Simulation summary

| Compound | Case | Method | Remark | Result |
|---|---|---|---|---|
| O_i at the SiO2/GaN interface for both polarities of GaN | 0.2 Å into the GaN from interface 1, the Ga face, (0001), of GaN against SiO2, bonded to 2 Ga + 1 N at charge +2, bonded to 3 Ga at charge -2 | r2SCAN | one site in one model; the same calculation in HSE06 missed its lab check | defect transition level (0/-2) above E_V of GaN 1.56 eV |
| F on N's site with added H near the interface of Si3N4 on the polar faces of GaN | 3.2 Å into the GaN from interface 1, the Ga face, (0001), of GaN against Si3N4 | HISS | one site in one model; a metastable level in HSE06; its depth differs with its charge; the same calculation in HSE06 missed its lab check | defect transition level (+3/+2) above E_V of GaN 2.79 eV; defect transition level (+2/+1) above E_V of GaN 0.60 eV |
| interstitial H near the Al2SiO5/GaN(0001) interface | 5.0 Å into the amorphous Al2SiO5 from interface 1, the Ga face, (0001), of GaN against Al2SiO5, bonded to 1 O at charge +1, bonded to 1 Si at charge -1 | HISS | one site in one model; the same calculation in HSE06 missed its lab check | defect transition level (+1/-1) above E_V of GaN 3.72 eV |
| oxygen vacancy near the HfO2/GaN(0001) interface | 1.5 Å into the amorphous HfO2 from interface 2, the N face, (000-1), of GaN against HfO2, at a site bonded to 3 Hf | r2SCAN | one site in one model; one charge is only metastable; the glass itself may hold the carrier; a nearby site is lower; a lower state of another sort isn't counted; the defect moves or rebonds away from this site; a lower structure may be missing; the same calculation in HSE06 missed its lab check | defect transition level (+2/+1) above E_V of GaN -0.30 eV |
| C on Ga's site near the interface of Al2O3 on GaN(0001) | 3.3 Å into the GaN from interface 1, the Ga face, (0001), of GaN against Al2O3 | HISS | one site in one model; one charge is only metastable; includes a wider rearrangement of the stack; involves a charge at which the stack's own anions bond to each other; an unsure charge correction; the same calculation in HSE06 missed its lab check | defect transition level (+5/+4) above E_V of GaN -0.03 eV |